DFT results

crystal  symmetry  method  result
C19H13ClN2  P-1  HSE06  theoretical least direct gap 3.37 eV; theoretical band gap with spin-orbit coupling 3.37 eV
BaAgAu2In  I-4m2, tetragonal  r²SCAN  shear modulus 16.5 GPa; Young's modulus 45.6 GPa; Poisson ratio 0.38; density 9.94 g/cm³; hydrostatic bulk modulus 62.5 GPa; universal anisotropy index 0.41
ScTi2GaC  P4/mmm, tetragonal  r²SCAN  formation energy -0.7 eV per atom
Am6TeO12  R-3, rhombohedral  HSE06  theoretical band gap 2.0 eV